Relaxed structures from a DFT study of Cr on Ge's site at the 30° Shockley partial in Ge (Fd-3m)

They can include metastable forms and reference structures, such as a clean host or a free molecule. Learned potentials proposed many of the starting structures, and made any amorphous part.

The defect in the dipole's cell (CrGe575, net moment 3.9 μB), relaxed in r2SCAN:
576
Lattice="21.4749 -19.7064 0.976 20.3655 19.7064 -0.8394 0 0 16.0607" pbc="T T T"
Ge 12.511 9.424 -0.328
Ge 28.771 10.248 -0.293
Ge 17.223 6.144 -0.16
Ge 26.497 6.955 -0.199
Ge 19.523 9.416 -0.15
Ge 26.471 9.407 -0.206
Ge 14.85 10.236 -0.211
Ge 21.843 10.232 -0.15
Ge 14.874 12.707 -0.189
Ge 24.166 13.512 -0.151
Ge 17.279 3.685 -0.09
Ge 24.25 3.679 -0.081
Ge 24.19 6.134 -0.139
Ge 19.545 6.956 -0.134
Ge 21.85 12.692 -0.12
Ge 17.214 13.517 -0.126
Ge 24.204 15.971 -0.082
Ge 21.945 2.858 -0.049
Ge 17.276 15.979 -0.049
Ge 19.616 16.807 -0.028
Ge 19.752 -0.416 0.092
Ge 15.199 0.404 0.077
Ge 22.054 0.401 0.07
Ge 19.892 -2.873 0.2
Ge 12.934 -0.43 0.155
Ge 12.97 -2.901 0.287
Ge 26.877 -2.876 0.292
Ge 29.325 -6.957 0.447
Ge 10.746 -6.304 0.454
Ge 10.74 -3.897 0.456
Ge 31.663 -3.659 0.53
Ge 8.409 -7.026 0.576
Ge 31.668 -6.133 0.575
Ge 6.14 -2.894 0.695
Ge 34.025 -2.854 0.887
Ge 6.204 -0.409 0.871
Ge 3.948 0.429 0.969
Ge 41.285 -0.426 1.099
Ge 38.995 0.414 1.153
Ge 4.232 2.887 1.2
Ge 34.231 -0.395 1.321
Ge 6.6 3.688 1.281
Ge 6.647 6.155 1.373
Ge 34.548 3.758 1.477
Ge 34.577 6.198 1.527
Ge 8.996 6.938 1.588
Ge 29.958 6.991 1.646
Ge 32.243 2.977 1.681
Ge 29.942 9.434 1.679
Ge 11.35 10.252 1.663
Ge 9.599 -0.653 1.791
Ge 11.434 2.811 1.756
Ge 13.754 3.671 1.837
Ge 27.719 3.674 1.832
Ge 13.71 6.137 1.753
Ge 27.666 6.134 1.792
Ge 16.039 6.957 1.832
Ge 16.026 9.422 1.81
Ge 25.312 10.225 1.809
Ge 25.311 12.677 1.837
Ge 18.457 2.862 1.943
Ge 25.418 2.859 1.931
Ge 20.771 3.678 1.946
Ge 20.711 6.136 1.883
Ge 23.025 6.952 1.868
Ge 23 9.408 1.854
Ge 18.355 10.236 1.854
Ge 18.372 12.698 1.884
Ge 20.698 13.516 1.897
Ge 23.074 16.807 1.949
Ge 30.038 -0.409 2.045
Ge 20.752 15.976 1.972
Ge 16.287 -0.42 2.138
Ge 23.227 -0.421 2.089
Ge 11.748 0.383 2.135
Ge 18.587 0.406 2.098
Ge 25.515 0.402 2.063
Ge 18.759 -16.82 2.182
Ge 21.081 -15.988 2.164
Ge 21.136 -13.529 2.246
Ge 21.066 -3.693 2.221
Ge 16.422 -2.877 2.23
Ge 23.377 -2.877 2.23
Ge 16.519 -12.694 2.298
Ge 23.462 -12.71 2.265
Ge 16.522 -10.242 2.329
Ge 23.48 -10.248 2.301
Ge 18.833 -9.423 2.293
Ge 18.811 -6.967 2.283
Ge 25.798 -6.97 2.336
Ge 14.171 -6.169 2.345
Ge 21.124 -6.15 2.276
Ge 14.128 -3.713 2.292
Ge 28.082 -3.684 2.343
Ge 32.203 0.624 2.346
Ge 11.893 -9.468 2.446
Ge 25.808 -9.434 2.353
Ge 28.126 -6.149 2.425
Ge 9.581 -3.01 2.429
Ge 30.406 -2.828 2.444
Ge 30.492 -10.284 2.524
Ge 11.88 -7.027 2.474
Ge 32.847 -6.976 2.606
Ge 7.253 -6.217 2.601
Ge 7.275 -3.778 2.648
Ge 35.191 -6.171 2.79
Ge 7.578 0.376 2.797
Ge 35.237 -3.702 2.871
Ge 37.604 -2.9 2.944
Ge 2.832 -0.426 2.967
Ge 0.548 0.417 3.024
Ge 37.882 -0.439 3.155
Ge 35.619 0.394 3.241
Ge 7.8 2.824 3.271
Ge 35.691 2.88 3.429
Ge 10.175 6.079 3.632
Ge 33.424 7.006 3.554
Ge 10.171 3.583 3.69
Ge 31.094 3.873 3.66
Ge 31.087 6.282 3.672
Ge 12.511 6.932 3.738
Ge 12.516 9.414 3.698
Ge 28.786 10.235 3.715
Ge 26.505 6.961 3.807
Ge 26.476 9.414 3.804
Ge 14.851 10.236 3.808
Ge 14.873 12.709 3.835
Ge 14.948 2.855 3.89
Ge 28.863 2.879 3.854
Ge 17.271 3.678 3.929
Ge 24.253 3.682 3.933
Ge 17.216 6.139 3.858
Ge 24.197 6.138 3.874
Ge 19.539 6.954 3.882
Ge 19.522 9.415 3.864
Ge 21.842 10.233 3.864
Ge 21.857 12.694 3.893
Ge 17.212 13.515 3.896
Ge 24.175 13.515 3.861
Ge 24.225 15.975 3.927
Ge 28.902 0.407 4.033
Ge 21.948 2.861 3.965
Ge 17.269 15.978 3.978
Ge 19.605 16.806 3.994
Ge 19.782 -0.414 4.103
Ge 26.633 -0.416 4.109
Ge 15.076 0.401 4.128
Ge 22.075 0.405 4.087
Ge 22.219 -16.817 4.165
Ge 17.628 -15.984 4.212
Ge 24.558 -15.987 4.191
Ge 17.593 -3.696 4.239
Ge 19.895 -2.871 4.216
Ge 12.767 -0.455 4.234
Ge 17.668 -13.526 4.286
Ge 24.62 -13.525 4.276
Ge 19.983 -12.704 4.262
Ge 26.959 -12.714 4.346
Ge 19.993 -10.244 4.298
Ge 15.365 -9.425 4.346
Ge 22.313 -9.427 4.305
Ge 15.344 -6.974 4.341
Ge 22.293 -6.968 4.294
Ge 17.649 -6.152 4.292
Ge 24.615 -6.154 4.327
Ge 24.56 -3.695 4.263
Ge 12.971 -2.903 4.309
Ge 26.876 -2.866 4.31
Ge 13.065 -10.268 4.424
Ge 26.986 -10.244 4.375
Ge 29.325 -9.432 4.502
Ge 29.334 -6.949 4.458
Ge 10.699 -6.175 4.478
Ge 10.682 -3.711 4.487
Ge 31.682 -3.606 4.508
Ge 8.405 -7.023 4.589
Ge 31.674 -6.1 4.562
Ge 6.184 -2.925 4.701
Ge 6.402 -0.458 4.818
Ge 34.075 -2.861 4.878
Ge 4.1 0.409 4.933
Ge 32.304 0.633 4.917
Ge 34.448 -0.423 5.231
Ge 41.233 -0.427 5.155
Ge 38.95 0.415 5.22
Ge 4.255 2.878 5.204
Ge 6.616 3.681 5.276
Ge 6.657 6.152 5.377
Ge 34.584 3.774 5.458
Ge 34.59 6.212 5.536
Ge 32.288 2.991 5.571
Ge 9.002 6.941 5.598
Ge 29.947 7.025 5.714
Ge 29.938 9.459 5.721
Ge 11.345 10.273 5.672
Ge 11.402 2.793 5.788
Ge 13.7 6.123 5.778
Ge 27.656 6.16 5.815
Ge 16.032 6.949 5.85
Ge 16.025 9.415 5.826
Ge 25.31 10.226 5.822
Ge 30.268 -0.364 5.944
Ge 13.737 3.651 5.861
Ge 27.703 3.706 5.855
Ge 20.714 6.138 5.897
Ge 23.027 6.953 5.881
Ge 22.999 9.409 5.868
Ge 18.356 10.23 5.87
Ge 18.377 12.693 5.898
Ge 25.305 12.675 5.856
Ge 20.703 13.515 5.909
Ge 18.462 2.864 5.957
Ge 25.412 2.867 5.952
Ge 20.774 3.68 5.961
Ge 20.761 15.975 5.981
Ge 23.086 16.808 5.956
Ge 16.323 -0.42 6.11
Ge 23.22 -0.417 6.125
Ge 18.613 0.409 6.09
Ge 25.508 0.41 6.107
Ge 18.754 -16.817 6.205
Ge 21.078 -15.984 6.186
Ge 21.068 -3.689 6.238
Ge 16.427 -2.877 6.238
Ge 23.379 -2.872 6.25
Ge 21.135 -13.523 6.264
Ge 16.53 -12.684 6.308
Ge 23.461 -12.7 6.283
Ge 16.527 -10.234 6.344
Ge 23.484 -10.237 6.317
Ge 18.838 -9.418 6.31
Ge 18.813 -6.963 6.303
Ge 21.126 -6.146 6.295
Ge 14.135 -3.713 6.314
Ge 11.575 0.357 6.259
Ge 11.895 -9.463 6.435
Ge 25.815 -9.422 6.37
Ge 11.885 -7.026 6.437
Ge 25.81 -6.955 6.35
Ge 14.178 -6.168 6.353
Ge 28.143 -6.129 6.434
Ge 28.106 -3.656 6.354
Ge 30.442 -2.798 6.434
Ge 30.493 -10.279 6.538
Ge 32.835 -6.946 6.615
Ge 7.246 -6.224 6.623
Ge 9.548 -2.999 6.578
Ge 7.253 -3.787 6.697
Ge 35.183 -6.161 6.811
Ge 35.226 -3.691 6.904
Ge 2.903 -0.424 6.926
Ge 7.391 0.415 6.922
Ge 37.587 -2.889 6.968
Ge 0.618 0.418 6.995
Ge 37.767 -0.419 7.212
Ge 9.528 -0.647 7.255
Ge 35.477 0.449 7.31
Ge 7.764 2.848 7.305
Ge 35.661 2.918 7.452
Ge 31.149 3.729 7.645
Ge 33.432 7.015 7.567
Ge 10.153 3.592 7.712
Ge 10.165 6.087 7.651
Ge 31.131 6.183 7.671
Ge 12.509 9.43 7.71
Ge 28.77 10.255 7.738
Ge 12.503 6.943 7.753
Ge 26.491 6.972 7.826
Ge 26.468 9.419 7.82
Ge 14.851 10.237 7.821
Ge 14.875 12.707 7.846
Ge 14.964 2.853 7.903
Ge 28.868 2.899 7.855
Ge 17.279 3.686 7.943
Ge 17.223 6.145 7.873
Ge 24.189 6.139 7.892
Ge 19.545 6.957 7.899
Ge 19.524 9.417 7.882
Ge 21.844 10.233 7.882
Ge 21.851 12.693 7.912
Ge 17.216 13.516 7.905
Ge 24.167 13.512 7.881
Ge 24.204 15.97 7.95
Ge 29.076 0.451 7.95
Ge 21.945 2.861 7.983
Ge 24.248 3.683 7.954
Ge 17.279 15.978 7.984
Ge 19.619 16.807 8.002
Ge 19.755 -0.414 8.132
Ge 26.769 -0.4 8.08
Ge 15.197 0.404 8.112
Ge 22.058 0.404 8.118
Ge 22.236 -16.816 8.173
Ge 17.617 -15.981 8.232
Ge 24.573 -15.987 8.195
Ge 19.896 -2.87 8.235
Ge 12.932 -0.429 8.188
Ge 17.665 -13.521 8.304
Ge 24.628 -13.524 8.284
Ge 19.982 -12.701 8.28
Ge 19.998 -10.24 8.313
Ge 22.318 -9.42 8.321
Ge 22.305 -6.959 8.309
Ge 17.643 -6.147 8.309
Ge 24.628 -6.142 8.342
Ge 17.59 -3.69 8.257
Ge 24.578 -3.68 8.277
Ge 12.969 -2.901 8.318
Ge 26.902 -2.854 8.326
Ge 26.967 -12.718 8.355
Ge 13.052 -10.244 8.439
Ge 26.99 -10.244 8.388
Ge 15.362 -9.426 8.362
Ge 15.336 -6.974 8.359
Ge 29.326 -9.425 8.515
Ge 29.332 -6.939 8.476
Ge 10.746 -6.302 8.485
Ge 10.739 -3.895 8.486
Ge 31.665 -3.578 8.538
Ge 8.408 -7.021 8.606
Ge 31.665 -6.077 8.581
Ge 6.141 -2.896 8.726
Ge 34.047 -2.832 8.905
Ge 6.203 -0.409 8.903
Ge 3.946 0.43 9.001
Ge 41.305 -0.426 9.128
Ge 39.024 0.416 9.182
Ge 4.232 2.888 9.231
Ge 34.308 -0.38 9.311
Ge 6.601 3.691 9.312
Ge 6.648 6.159 9.403
Ge 34.57 3.78 9.501
Ge 34.591 6.216 9.555
Ge 8.996 6.945 9.617
Ge 32.257 3.042 9.685
Ge 29.959 7.016 9.687
Ge 29.943 9.453 9.714
Ge 11.342 10.285 9.689
Ge 9.597 -0.653 9.822
Ge 11.433 2.811 9.787
Ge 13.71 6.138 9.784
Ge 27.663 6.171 9.818
Ge 16.026 9.424 9.842
Ge 25.313 10.225 9.844
Ge 13.753 3.671 9.868
Ge 27.71 3.725 9.864
Ge 20.713 6.136 9.915
Ge 16.039 6.959 9.863
Ge 23.027 6.953 9.902
Ge 23.001 9.409 9.886
Ge 18.355 10.237 9.886
Ge 18.37 12.7 9.917
Ge 25.312 12.676 9.87
Ge 20.697 13.517 9.929
Ge 30.105 -0.343 10.039
Ge 18.46 2.863 9.975
Ge 25.428 2.866 9.96
Ge 20.773 3.679 9.979
Ge 20.751 15.977 10.005
Ge 23.073 16.807 9.981
Ge 23.285 -0.409 10.116
Ge 18.588 0.407 10.132
Ge 25.598 0.41 10.096
Ge 18.767 -16.816 10.211
Ge 21.088 -15.984 10.194
Ge 16.288 -0.419 10.171
Ge 11.746 0.383 10.167
Ge 32.289 0.68 10.223
Ge 21.141 -13.524 10.276
Ge 16.531 -12.68 10.327
Ge 23.466 -12.703 10.295
Ge 23.486 -10.239 10.332
Ge 18.842 -9.414 10.323
Ge 18.82 -6.958 10.314
Ge 21.134 -6.14 10.307
Ge 14.129 -3.71 10.323
Ge 21.083 -3.682 10.252
Ge 16.423 -2.876 10.261
Ge 23.399 -2.865 10.267
Ge 16.531 -10.231 10.359
Ge 25.815 -9.422 10.383
Ge 25.809 -6.955 10.367
Ge 14.174 -6.164 10.376
Ge 28.106 -3.655 10.381
Ge 11.897 -9.459 10.479
Ge 11.882 -7.021 10.505
Ge 28.137 -6.126 10.456
Ge 9.581 -3.01 10.461
Ge 30.422 -2.772 10.475
Ge 30.492 -10.273 10.553
Ge 32.831 -6.927 10.634
Ge 7.254 -6.219 10.635
Ge 7.275 -3.779 10.681
Ge 35.186 -6.157 10.818
Ge 7.576 0.377 10.829
Ge 35.228 -3.69 10.907
Ge 37.602 -2.897 10.973
Ge 2.831 -0.426 11.002
Ge 0.545 0.416 11.062
Ge 37.909 -0.441 11.178
Ge 35.656 0.399 11.259
Ge 7.8 2.825 11.301
Ge 35.695 2.882 11.456
Ge 33.435 7.015 11.585
Ge 10.171 3.586 11.719
Ge 31.106 3.888 11.688
Ge 10.174 6.083 11.661
Ge 31.101 6.291 11.702
Ge 12.511 9.427 11.72
Ge 12.509 6.941 11.763
Ge 26.509 6.96 11.849
Ge 26.478 9.413 11.84
Ge 14.848 10.244 11.837
Ge 28.789 10.233 11.755
Ge 14.949 2.854 11.92
Ge 28.868 2.919 11.856
Ge 17.216 6.14 11.888
Ge 24.201 6.136 11.905
Ge 19.54 6.955 11.914
Ge 19.522 9.416 11.895
Ge 21.843 10.233 11.896
Ge 14.865 12.717 11.865
Ge 21.857 12.694 11.924
Ge 17.206 13.519 11.928
Ge 24.176 13.513 11.894
Ge 21.957 2.861 11.995
Ge 17.272 3.678 11.96
Ge 24.262 3.679 11.968
Ge 17.261 15.982 12.011
Ge 24.225 15.974 11.96
Ge 19.599 16.807 12.026
Ge 19.801 -0.412 12.127
Ge 26.767 -0.374 12.149
Ge 22.101 0.405 12.109
Ge 29.061 0.487 12.092
Ge 22.218 -16.816 12.198
Ge 17.63 -15.981 12.239
Ge 24.558 -15.986 12.222
Ge 19.902 -2.869 12.245
Ge 15.074 0.401 12.158
Ge 17.672 -13.522 12.316
Ge 24.62 -13.523 12.307
Ge 19.987 -12.699 12.292
Ge 19.998 -10.238 12.328
Ge 22.318 -9.419 12.335
Ge 22.305 -6.957 12.324
Ge 17.654 -6.148 12.322
Ge 17.598 -3.693 12.268
Ge 24.594 -3.674 12.299
Ge 12.971 -2.903 12.34
Ge 12.766 -0.455 12.264
Ge 26.96 -12.71 12.376
Ge 26.988 -10.238 12.405
Ge 15.37 -9.42 12.376
Ge 15.348 -6.97 12.371
Ge 24.628 -6.139 12.359
Ge 26.917 -2.836 12.36
Ge 13.072 -10.262 12.454
Ge 29.327 -9.421 12.531
Ge 29.336 -6.935 12.492
Ge 10.699 -6.175 12.51
Ge 10.682 -3.712 12.519
Ge 8.406 -7.025 12.625
Ge 31.661 -6.045 12.601
Ge 31.645 -3.525 12.605
Ge 6.184 -2.925 12.732
Ge 32.284 0.587 12.716
Ge 6.4 -0.458 12.85
Ge 34.066 -2.836 12.909
Ge 4.098 0.409 12.966
Ge 34.437 -0.398 13.223
Ge 41.222 -0.426 13.194
Ge 4.254 2.878 13.235
Ge 38.932 0.413 13.263
Ge 6.615 3.681 13.306
Ge 6.656 6.152 13.407
Ge 34.572 3.764 13.484
Ge 32.296 2.916 13.563
Ge 34.59 6.202 13.566
Ge 9.001 6.942 13.627
Ge 11.342 10.277 13.697
Ge 11.402 2.794 13.816
Ge 13.699 6.125 13.803
Ge 29.956 7.003 13.753
Ge 29.943 9.443 13.757
Ge 13.736 3.653 13.888
Ge 27.723 3.683 13.898
Ge 20.716 6.136 13.926
Ge 27.665 6.139 13.854
Ge 16.031 6.951 13.878
Ge 23.029 6.951 13.911
Ge 16.023 9.417 13.853
Ge 23 9.406 13.898
Ge 18.354 10.231 13.899
Ge 25.312 10.221 13.858
Ge 18.375 12.694 13.927
Ge 25.306 12.672 13.89
Ge 20.701 13.515 13.939
Cr 30.414 -0.322 14.034
Ge 18.465 2.863 13.985
Ge 25.425 2.859 13.984
Ge 20.777 3.679 13.989
Ge 20.759 15.976 14.011
Ge 23.084 16.808 13.986
Ge 16.326 -0.421 14.135
Ge 23.246 -0.415 14.145
Ge 18.617 0.408 14.111
Ge 25.545 0.401 14.127
Ge 18.746 -16.819 14.236
Ge 21.072 -15.986 14.218
Ge 21.132 -13.526 14.295
Ge 16.528 -12.688 14.338
Ge 23.457 -12.703 14.313
Ge 23.481 -10.241 14.347
Ge 18.838 -9.419 14.341
Ge 18.814 -6.963 14.333
Ge 21.127 -6.146 14.324
Ge 14.135 -3.715 14.344
Ge 21.073 -3.688 14.266
Ge 16.427 -2.878 14.267
Ge 23.385 -2.872 14.277
Ge 11.575 0.358 14.288
Ge 16.527 -10.237 14.374
Ge 25.811 -9.426 14.4
Ge 25.808 -6.961 14.383
Ge 14.178 -6.17 14.383
Ge 28.139 -3.662 14.405
Ge 11.896 -9.468 14.466
Ge 11.886 -7.03 14.469
Ge 28.136 -6.132 14.47
Ge 30.492 -10.277 14.566
Ge 32.827 -6.941 14.639
Ge 9.548 -2.999 14.609
Ge 30.441 -2.742 14.607
Ge 7.246 -6.225 14.655
Ge 7.253 -3.787 14.729
Ge 35.173 -6.154 14.843
Ge 35.212 -3.682 14.932
Ge 37.573 -2.887 15.002
Ge 2.897 -0.424 14.958
Ge 0.609 0.416 15.03
Ge 7.393 0.415 14.952
Ge 9.53 -0.647 15.284
Ge 37.716 -0.415 15.25
Ge 7.764 2.848 15.335
Ge 35.404 0.447 15.35
Ge 35.643 2.912 15.485
Ge 33.421 6.992 15.596
Ge 10.153 3.592 15.741
Ge 31.142 3.637 15.664
Ge 10.165 6.086 15.68
Ge 31.133 6.114 15.702
Ge 12.504 6.94 15.779
Ge 28.863 2.785 15.89
Ge 14.963 2.854 15.931
Ge 29.021 0.298 15.977
Ge 22.231 -16.818 16.204
Ge 24.569 -15.99 16.226
Ge 26.712 -0.423 16.158
Ge 17.604 -15.989 16.264
Ge 17.657 -13.529 16.335
Ge 24.624 -13.528 16.314
Ge 19.975 -12.708 16.31
Ge 19.992 -10.248 16.344
Ge 22.295 -6.97 16.339
Ge 17.639 -6.152 16.338
Ge 17.587 -3.694 16.285
Ge 24.562 -3.699 16.307
Ge 26.964 -12.724 16.385
Ge 26.985 -10.253 16.418
Ge 15.356 -9.437 16.392
Ge 22.311 -9.43 16.351
Ge 15.332 -6.983 16.389
Ge 24.616 -6.157 16.371
Ge 13.045 -10.262 16.469
Ge 29.321 -9.439 16.547
